formula & space group & case & method & remark & A_iso(¹³C) [MHz] & b(¹³C) (where A∥ = a + 2b) [MHz] \\
\hline
3C-carborundum & No. 216 & silicon vacancy defect neighboring a hydrogen interstitial defect, 3C polytype, charge 0, spin 3/2, about C3v symmetry, nucleus: C with 4 Si at 1.88 to 1.89 Å, 2.91 Å from the atom with the most spin, mean of 6 alike & r2SCAN on HSE06 geometries & a state with opposed spins is lower; not HSE06's ground state; in a test radical the isotropic part was over 25% off the all-electron value & 6.90 & 1.67 \\